Computed values

## Hf-Zr-Rh compound Hf3ZrRh2 (space group P4/mmm, tetragonal), at the lattice parameters of Hf3TaRh2
DFT (PBEsol) results
resistivity times mean free path, ρλ (along c): 20.63 10⁻¹⁶ Ω m²